Calculated properties

Ta2C [P-3m1], substitutional iridium on the carbon site (IrC)
functional: PBEsol on r²SCAN geometries
remark: not checked against measurements
solution energy of Ir relative to bulk Ir and diamond: 6.57 eV

reaction Ru(Me-amd)2(CO)2* → Ru(CH3NC(CH3)NCH2)(Me-amd)(CO)2* + H* on Ru/Si-terminated CsCl-type RuSi(110), Me-amd: N,N'-dimethylacetamidinate
functional: r²SCAN+rVV10//rev-vdW-DF2
remark: the same calculation in rev-vdW-DF2 missed its lab check; the barrier may be too low, as DFT didn't follow the whole path
forward barrier Ea,fwd, referenced to the adsorbed reactant: 1.07 eV
TS energy vs. gas-phase reactant: -0.45 eV

amorphous In-Ga-Zn oxide (In:Ga:Zn = 4:2:3), Zn atom (neighbours O at 1.94, 1.95, 1.98 and 2.35 Å; nearest metal Ga at 2.87 Å; 1.92 Å from the defect) at an O vacancy with one H 3.1 Å away (charge 0; as H on metal; the missing O was bonded to 1 In, 1 Ga and 2 Zn; the metals nearest to the vacant site are Zn at 1.9 Å, In at 2.2 Å, In at 2.4 Å, Ga at 2.7 Å and Ga at 3.4 Å)
functional: LAK on r²SCAN geometries
remark: not checked against measurements; a learned potential made the glass; it may ionize in a larger cell; the isotropic part lacks core polarization; this form is never the stable one in HSE06
isotropic ⁶⁷Zn hyperfine coupling constant: 68.2 MHz
smallest-magnitude principal component of the zinc-67 hyperfine interaction: 64.2 MHz
intermediate-magnitude principal component of the zinc-67 hyperfine interaction: 65.4 MHz
⁶⁷Zn hyperfine coupling Azz (largest-magnitude principal value): 75.0 MHz

substrate-free Hf0.5Zr0.5O2 film with a thickness of 6 cation layers, cut parallel to the (010) plane of the polar Pca21 crystal, polar axis c, Hf and Zr in alternate planes, 2×1 cell, bare, doped with 1 La for Hf and 1 interstitial H per 53 Å² cell, dopants in the middle layers
functional: PBEsol on r²SCAN+rVV10 geometries
remark: not checked against measurements; the doped film is only metastable; includes a lasting rearrangement of the host
E_sol vs. La2O3 (hexagonal, consumed), H2O (consumed) and HfO2 (monoclinic, released): -0.494 eV per La
magnitude of the doping-induced change in the vacuum-level step: 0.39 eV

α-cristobalite SiO2(101) with a surface chlorine density of 4.9 nm⁻², etch step (*O)2SiCl2 + HCl(g) → (*O)SiCl3 + *OH (HCl breaking the Si-O back bond; once the site has reacted with 1 HCl), 1.63 nm² cell
functional: r²SCAN+rVV10
remark: not checked against measurements
adsorption energy E_ads before reaction (negative = exothermic): -0.15 eV
product energy relative to the separated reactants: 0.93 eV
E(product) − E(separated reactants) at the best site found: -0.02 eV

baddeleyite-type HfO2, hydrogen–yttrium complex (H_i–Y_Hf), net spin 1 μB at charge -1 and 0 μB at charge -2, in a metastable form at charge -1
functional: HISS
remark: one charge is never the lowest (negative U); the pair isn't bound at some charges; the host also self-traps holes; such values missed their lab check
free-to-bound emission linewidth at 0 K (hole capture in charge state -2): 0.57 eV

V_O near the interface of nitrided SiO2 on Si(001), 4.0 Å into the amorphous SiO2 from interface 1, at a site bonded to 2 Si
functional: TASK
remark: one site in one model; the same calculation in HSE06 missed its lab check
effective electron correlation energy, U_eff, of the defect in charge state +1: -1.54 eV

Nb_Mg-doped MgZnO2 (Pmc2_1, 3.12% of Mg sites, 6.6×10^20 cm^-3), ordered alloy, periodic array of neutral dopants, at the undoped r2SCAN lattice, no spin-orbit coupling
functional: LAK on r²SCAN geometries
remark: not checked against measurements
EF − E_CBM: 0.732 eV

(2×1)-reconstructed Ge(100) surface with each dimer atom capped by one H, C atom (in C9H17N2Zr; bonded to H, 2 C and Zr; one of 5 alike) of the adsorbed product of the step Ge-H* + ZrCp(NMe2)3 → Ge-Zr(C5H5)(NMe2)2* + HNMe2, coverage 0.78 per nm²
functional: PBEsol ΔSCF on r²SCAN+rVV10 geometries
remark: its lab check passed, but had no case like this; the product may have lower forms
C 1s core-level binding energy (CLBE, from the surface's pre-adsorption vacuum level, aligned to one measured peak): 289.67 eV

aqueous conversion of [MoO(C3H2O4)(H2O)3] (distorted octahedral, singlet, ligand bound by 2 carboxyl O) to [MoO(C3H2O4)(H2O)2] (square pyramidal, singlet, ligand bound by 2 carboxyl O), balanced by liquid water; ligand, in any protonation state: malonate
functional: LC-ωPBE-D3(BJ)/SMD//B3LYP-D4 with no outer waters
remark: not checked against measurements
standard Gibbs free energy change at 25 °C: 3.7 kJ mol⁻¹

amorphous In-Ga-Zn oxide (In:Ga:Zn = 1:4:1), Ga atom (bonded to 4 O; 3.33 Å from the defect) at an O vacancy holding one H (charge -1; as H on metal; the missing O was bonded to 2 Ga; nearest metals Ga at 1.9 Å, Ga at 2.3 Å, Zn at 2.6 Å, Ga at 2.9 Å and Zn at 3.0 Å)
functional: r²SCAN
remark: not checked against measurements; a learned potential made the glass; metals trap two of the electrons, and in HSE06 such forms are almost never as stable as charge +1; without the cell's charged background, about 0.2 eV higher per unit of positive charge; with the core hole its sign may differ
initial-state gallium 1s core-electron binding energy minus its mean value in the film without defects: -0.07 eV
Ga 1s BE shift (initial state only, same atom, defective minus pristine): -0.04 eV

the reaction Ta(Cp)* → Ta* + (Cp)* on Si-terminated TaSi2(10-12) precovered with 15.7 Si per nm², 1.53 nm² cell
functional: optB88-vdW//rev-vdW-DF2
remark: the same calculation in rev-vdW-DF2 missed its lab check on clean surfaces' barriers; the surface itself rearranges; the layer has a lower arrangement that the search missed; the layer is metastable; DFT didn't follow the whole path
forward barrier Ea,fwd, referenced to the adsorbed reactant: 3.15 eV

amorphous organosilicate dielectric (SiCOH) containing one -CH3 group per silicon atom (simulated as Si22C22O33H66), reaction Si-O + H2S → Si-SH + H-O of one molecule with one Si-O bond, at one 1.63 Å bond picked for a low transition state, with the attacked Si bonded to 3 O and 1 C, and the leaving O to 2 Si at an angle of 132° to the bond
functional: r²SCAN on r²SCAN+rVV10 geometries
remark: not checked against measurements; the glass is a bond-switching model
reactant complex energy with respect to the isolated molecule and the empty glass: -0.13 eV

Zn-doped polar orthorhombic ZrO2 (Pca2₁) with Zn on 3.12% of cation sites and charge-compensating vacancies on 1.56% of O sites, (111) film at -2% biaxial strain, one quasi-random Zr31ZnO63 cell, lowest unconstrained path found for polarization reversal in 32 formula units
functional: PBEsol
remark: not checked against measurements
activation barrier for ferroelectric switching: 18.3 meV per formula unit

rutile GeO2, substitutional mercury on the germanium site (HgGe), charge -1, spin 1/2, about D2h symmetry, nucleus: O with 3 Ge at 1.87 to 1.90 Å, 4.46 Å from the atom with the most spin, mean of 8 alike
functional: r²SCAN on HSE06 geometries
e²qQ/h for ¹⁷O: 7.86 MHz
integrated spin magnetization in the atom's Voronoi volume: 0.009 electrons

Cl at the Σ19 (331)[1-10] symmetric tilt grain boundary in fcc Cu, 0.9 solute atoms per nm²
functional: RPBE
remark: the same calculation in r2SCAN missed its lab check
lowest segregation energy E_seg,min with respect to the most stable solute site in bulk Cu (negative if bound): -0.87 eV

alpha-Al2O3 [R-3c], nitrogen–germanium complex (NO–GeAl), charge +1, spin 1/2, about C1 symmetry
functional: DD-PBE0 on HSE06 geometries
net unpaired spin on all aluminum atoms combined: 0.02 electrons
net unpaired spin on all germanium atoms combined: 0.00 electrons
net unpaired spin on all nitrogen atoms combined: 0.83 electrons
net unpaired spin on all oxygen atoms combined: 0.15 electrons

hexagonal La2O3 [P-3m1], germanium–aluminum complex (GeLa–AlLa), charge 0, spin 1/2, about C1 symmetry
functional: r²SCAN on HSE06 geometries
remark: this charge is never the stable one
net unpaired spin on all aluminum atoms combined: 0.01 electrons
net unpaired spin on all germanium atoms combined: 0.49 electrons
net unpaired spin on all lanthanum atoms combined: 0.04 electrons
net unpaired spin on all oxygen atoms combined: 0.47 electrons

one oxygen atom introduced into the amorphous W2N structure, in one cell, at the most stable site, with nearby atoms W 2.09, W 2.16, W 2.22, W 2.25 Å away, without zero-point energy
functional: RPBE on rescaled r²SCAN geometries
remark: not checked against measurements; a site's energy may be too low, if the glass itself settled; a cell of the glass isn't fully settled; a most stable site has a host atom moved to another place, and a lower one may have been missed; a learned potential made the glass
lowest site solution energy per atom referenced to gaseous O2 in its triplet state: -3.11 eV

amorphous Si2N2O surface with 1.7 NH2/nm², 3.4 OH/nm² and 3.4 NH/nm², etch step (*O)SiF3 + HF(g) + HF(g) → *OH + HF(g) + SiF4(g) (HF breaking the last Si-O back bond, with a second HF as the proton's relay; once the site has reacted with 2 HF; the site also has a dative bond to *NH2), at the Si that starts bonded to F at 1.64, F at 1.64, F at 1.67, N at 1.75 and O at 1.77 Å, whose 1.77 Å bond breaks, 1.18 nm² cell
functional: rev-vdW-DF2//r²SCAN+rVV10
remark: r2SCAN+rVV10 missed its lab check on barriers; a higher saddle may lie on the way; its edge-sharing tetrahedra may be unusually reactive; one patch of a glass that a learned potential made; one site of one small amorphous model; the reference surface relaxed to a lower form; the relay never takes the proton; the surface is metastable, as it has a lower form
transition-state energy relative to the separated reactants: 0.43 eV

cubic Y2O3 [Ia-3], substitutional bismuth on the yttrium site (BiY), on the Y site with 6 O neighbours at a mean 2.28 Å, net spin 0 μB at charge -2 and 1 μB at charge -3, in a metastable form at charge -3
functional: DD-r²SCAN
remark: one charge is never the lowest (negative U); the host also self-traps holes; such values missed their lab check
free-to-bound emission linewidth at 0 K (hole capture in charge state -3): 0.51 eV

HF-induced splitting of Si(OH)3-OSi(OH)3 (SiO2 model cluster) at its Si–O bond under aqueous conditions, 1 further explicit water, etchant at 1 mol/L, associative path
functional: ωB97M-V/C-PCM//B3LYP-D4
remark: this method missed its lab check; in ωB97M-V/SMD it lies below a neighboring minimum, so is no barrier from that side
free energy of the Si–O bond-breaking transition state TS4 relative to the isolated reactants at 25 °C: 31.7 kJ mol⁻¹

Al(C2H5)3F* dissociation into Al(C2H5)2F* and C2H5* on the Al/Ru-terminated RuAl(110) surface
functional: rev-vdW-DF2
remark: this method missed its lab check; a bond is so stretched that an adsorbate may be little more than its pieces
forward barrier Ea,fwd, referenced to the adsorbed reactant: 0.04 eV

As-doped Si3Ge (P-4m2, 0.521% of Si sites substituted, 1.9×10²⁰ cm⁻³), ordered alloy, periodic array of neutral dopants, site beside 2 Si and 2 Ge, at the undoped r2SCAN lattice, site symmetry mm2
functional: r²SCAN
remark: not checked against measurements; another form is close in energy, and other methods may prefer it
mean bond distance between the arsenic atom and its first neighbours: 2.455 Å
d_min(As–NN): 2.425 Å
maximum As–ligand bond length: 2.485 Å
As offset from the regular lattice position: 0.00 Å
⟨dNN⟩ of the replaced atom in the pure host: 2.379 Å

Mo/o-HfO2/Mo stack in short circuit ((001)-oriented Pca2_1 film, (110)-oriented metal), 8 cation planes thick, bcc Mo strained to fit the film, abrupt single-domain model, polarization counted from cubic fluorite, with 1/2 O added and 1/2 H added for each outermost cation at its top interface, polarized away from the top interface
functional: HSE06 band edges on the r²SCAN+rVV10 line-up
remark: this method missed its lab check
Φn (P pointing away from the interface): 2.39 eV
electron Schottky barrier height with polarization pointing toward the interface: 2.79 eV
hole SBH at the interface on the tail side of the polarization vector: 3.76 eV
φBp at the interface where P points from the film into the electrode: 3.35 eV

InP, substitutional nickel on the indium site (NiIn), charge -1, 2 unpaired electrons, no free-carrier scattering, 1e20 defects/cm³
functional: PBEsol (partly with r²SCAN force constants) + T-matrix and Boltzmann transport
remark: the same calculation in r2SCAN missed its lab check on dopants that give free carriers; leaves out scattering by the defect's spin or reorientation; from a small supercell, whose images affect the defect strongly; sensitive to a small gap between the defect's levels
lattice thermal conductivity at 300 K with defect scattering from the mass difference only: 35.2 W/(m·K)

an O vacancy near the interface of amorphous Y2O3 on amorphous SiO2, 2.7 Å into the amorphous Y2O3 from interface 1, at a site bonded to 4 Y, Fermi level at the VBM of amorphous Y2O3, against O2 molecules
functional: HISS
remark: one site in one model; a nearby site is lower; a lower state of another sort isn't counted; not checked against measurements
E^f (q = +1): 2.53 eV

α-AlF3(01-12) at its sixfold site, ligand transfer F* + SiBr4 → Br* + SiFBr3, which hands Br to a top Al atom (originally bonded to 6 F), 1.92 nm² cell
functional: RPBE//r²SCAN+rVV10
remark: not checked against measurements
E_ads before reaction (negative = bound): 0.94 eV
E_rxn, isolated reactants to isolated products: 0.02 eV
ΔE from separated reactants to adsorbed products, prior to desorption: 0.61 eV
reaction energy of the product desorption step: -0.59 eV

cubic Sc2O3 [Ia-3], F on O's site next to a vacancy of Sc, charge -2, on the Sc site with 6 O at 2.12 Å, atom: F with 3 Sc at 2.11 to 2.24 Å and 2 O at 2.63 to 2.65 Å, part of the defect
functional: r²SCAN
ground-state Bader charge of F: -0.81 e

beta-Si3N4, substitutional silver on the silicon site (AgSi), charge +1, spin 2, about Cs symmetry, nucleus: Ag with 4 N at 2.02 to 2.05 Å, part of the defect, 2.03 Å from the atom with the most spin
functional: r²SCAN on HSE06 geometries
remark: transition-metal guests' couplings missed their lab check; the ground state is unsure; the orbital term is left out, and may be large
silver-107 anisotropic hyperfine interaction parameter b (with A∥ = a + 2b): -1.73 MHz

HfSiO4 [I41/amd], yttrium–boron complex (YHf–BSi), in its lowest form at each charge
functional: HSE06
remark: not checked against measurements
P_min (q = 0), lowest principal value of the elastic dipole tensor Pij (P > 0 for expansion): 4.3 eV
median of the three elastic dipole tensor eigenvalues for the defect with charge 0 (positive when the crystal tends to expand): 9.0 eV
P1 in the 0 charge state (elastic dipole principal values ordered P1 ≥ P2 ≥ P3, positive for dilatation of the crystal): 12.3 eV

amorphous multicomponent oxide with In, Ga and Zn cations in a mole ratio of 5:1:3, In atom (bonded to 5 O; 3.82 Å from the defect) at an O vacancy holding two H (charge +2; as one H on metal and a hydroxyl; the missing O was bonded to 2 In and 2 Zn; nearest metals In at 1.9 Å, Zn at 2.1 Å, Zn at 2.2 Å, In at 2.6 Å and Zn at 3.7 Å)
functional: LAK on r²SCAN geometries
remark: such values missed their lab check, which had only other elements; a learned potential made the glass
¹¹⁵In C_Q: 241 MHz